PBE0-D3(BJ)//ωB97X-D3(BJ) run on initial complex of MoO2Br2 with Zn(C2H5)2 on the gas-phase ligand-exchange pathway to MoO2(C2H5)Br + Zn(C2H5)Br, singlet (remark: not checked against measurements) finished: H_rel (298 K, separated reactants as zero) = -22.1 kJ/mol
harmonic transition-state theory on RPBE//rev-vdW-DF2 run on *CH2OH → *HCHO + *H on NbSi2(10-12) (Si-terminated) finished: log₁₀ of the forward rate constant kf (s⁻¹) at 200 °C = 5.4, log₁₀ of the forward rate constant kf (s⁻¹) at 300 °C = 6.7, log₁₀ of the forward rate constant kf (s⁻¹) at 400 °C = 7.6